Computed values

Compound & Space group & Theory & Room-temperature resistivity [micro-ohm cm] \\
\hline
HfRu$_2$Si$_2$ & I4/mmm, #139 & PBEsol & 20.9 \\